First-principles data

CsBa2Mn2H11 in I4/mmm; r2SCAN meta-GGA; resistivity–mean free path product along the worst axis: 246 ×10⁻¹⁶ Ω m²; spin polarization of the current: 100 %